First-principles data

[DFT-PBEsol] W2AlC [P63/mmc, no. 194], (10-10)-plane biaxial strain: -2.25%: V/N = 13 Å³/atom
[hybrid DFT (HSE06)] GaNbF6 [Fm-3m, no. 225]: V/N = 24 Å³/atom
[DFT-PBEsol] Sc2GeS [R-3m, no. 166]: V/N = 19 Å³/atom
[hybrid DFT (HSE06)] BaPtZn [P63/mmc, no. 194], under uniaxial strain of -1% in the [11-20] direction: V/N = 26 Å³/atom
[PET-OMat-S (machine-learned potential)] Si5GeSn4 [I-4m2], at 4 GPa: V/N = 25 Å³/atom
[DFT (r2SCAN)] SrMg2O3 [Immm]: V/N = 12 Å³/atom
[hybrid DFT (HSE06)] Sn3Si7 [I-4m2, no. 119], at 1.5 GPa: V/N = 23 Å³/atom
[DFT-PBEsol] inverse perovskite LiBaF3: V/N = 12 Å³/atom